1. HfZrO4 [Cmmm], (100) surface, 6.8 Å film: AM05 E<sub>vac</sub> − E<sub>CBM</sub> 3.19 eV
2. ordered Ge<sub>0.5</sub>Sn<sub>0.5</sub>S<sub>0.5</sub>Te<sub>0.5</sub> [Amm2, orthorhombic], two-dimensional structure, 1 monolayer: r²SCAN+rVV10 (remark: doubtful) E<sub>vac</sub> − E<sub>CBM</sub> 3.71 eV